Task: estimate the DD-r2SCANH with spin-orbit coupling result for KTlCl2 in P4/mmm.
Answer: theoretical VBM–CBM gap 5.07 eV